Calculated properties

compound & symmetry & system & experimental value & functional & remark & heat of formation [eV/atom] \\
\hline
Zn5S4Te & I-4 & - & - & r2SCAN meta-GGA & - & -0.87 \\
MoZr$_{3}$CN$_{3}$ & P4/mmm & - & - & GGA-PBEsol & - & -1.32 \\
TiCoIrAl & P4$_2$22, no. 93 & - & - & N12 & doubtful: it includes the strain energy of another functional's geometry & -0.76 \\
HgIrBa$_{2}$N & P4/mmm & - & - & DFT-LDA & - & -0.70 \\
CrInO$_4$ & P$\bar{3}$m1, no. 164 & - & - & vdW-DF & doubtful: it includes the strain energy of another functional's geometry & -1.79 \\
ordered Cd$_{0.375}$Mg$_{0.625}$Se$_{0.5}$Te$_{0.5}$ & R3m, no. 160 & - & - & PET-OMat-S (machine-learned potential) & - & -0.85 \\
Cd$_3$S$_2$Se & R3m, no. 160 & - & - & GGA-PBEsol & - & -0.61 \\
TiV$_5$Mo$_2$ & I4/mmm, no. 139 & - & - & RPA@r2SCAN & - & -0.01 \\
LiHfRhGe & F$\bar{4}$3m, no. 216 & - & - & DFT-LDA & - & -0.79 \\
Cu$_3$AsSe$_3$ & R3c, no. 161 & - & Cu3AsSe3 (phase not stated): formation enthalpy = -151.5 kJ/mol (298 K, EMF) & r2SCAN meta-GGA & - & -0.12 \\
GaAl$_3$BSb$_5$ & R3m, no. 160 & - & - & HSE06 hybrid DFT & doubtful: it includes the strain energy of another functional's geometry & -0.03 \\
Fe2Co2Al3Si & P4/mmm & P4/mmm order with 8% unlike pairs & - & r2SCAN meta-GGA & doubtful: it includes the strain energy of another functional's geometry & -0.38 \\
TaTi$_4$S$_6$Se$_4$ & P3m1, no. 156 & - & - & r2SCAN+rVV10 & - & -1.40 \\
LiCd$_2$GaSe$_3$S & Cm, no. 8 & Cm chemical order, 50% hetero-pairs & - & PET-OMat-S+D3(BJ) (machine-learned potential) & - & -0.75 \\
ZnNi3 & I4/mmm & - & - & PET-OMat-S (machine-learned potential) & - & -0.12 \\
BiMnF$_6$ & R$\bar{3}$, no. 148 & - & - & GGA-PBEsol & doubtful: it relaxed to a cell whose proportions differ from the given one's by over 8% & -2.38 \\
NiAg$_8$In$_5$ & Amm2, no. 38 & - & - & SOGGA & - & -0.03 \\
Ni$_6$CuAgIn$_4$ & I4/mmm, no. 139 & - & - & vdW-DF2 & - & 0.15 \\
AuBiCo$_6$In$_4$ & P3m1, no. 156 & - & - & r2SCAN meta-GGA & - & 0.22 \\
YSiGe & P$\bar{6}$m2, no. 187 & P$\bar{6}$m2 chemical order, 33% hetero-pairs & - & GGA-PBEsol & - & -0.56 \\
tetragonal ZnV$_2$O$_4$ & - & - & - & GGA-PBEsol & - & -2.13 \\
Na$_2$LaScTe$_4$ & P2/m, no. 10 & - & - & PET-OMat-S (machine-learned potential) & - & -1.28 \\
Y$_3$NiIn$_5$ & P$\bar{6}$2m, no. 189 & - & - & HSE06 hybrid DFT & - & -0.61 \\
Ba$_2$PtCu & Amm2, no. 38 & - & - & PET-OMAD-S (machine-learned potential) & - & -0.36 \\
ordered In$_{0.75}$Ga$_{0.25}$Sb & I$\bar{4}$2m, no. 121 & - & - & GGA-PBEsol & - & -0.08 \\
VSb$_2$S$_6$ & R3, no. 146 & - & - & r2SCAN+rVV10 & doubtful: it includes the strain energy of another functional's geometry & -0.42 \\
TaGe & P6$_3$/mmc, no. 194 & - & - & RPA@r2SCAN & - & -0.15 \\
TiNi$_3$ & Fm$\bar{3}$m, no. 225 & - & TiNi3 (hexagonal, P63/mmc): formation enthalpy = -139.3 kJ/mol (298 K) & MACE-MPA-0 (machine-learned potential) & - & -0.31 \\
In4Se3 & Pnnm & - & - & N12 & doubtful: it includes the strain energy of another functional's geometry & -0.32 \\
CaLa$_3$Pt$_2$Si$_2$ & Cm, no. 8 & - & - & GGA-PBEsol & - & -0.87 \\
HfV$_3$O$_8$ & C2/m, no. 12 & - & - & AM05 & doubtful: it includes the strain energy of another functional's geometry & -2.75 \\
Ta$_2$FeCo$_2$ & Immm, no. 71 & - & - & GGA-PBEsol & - & -0.14 \\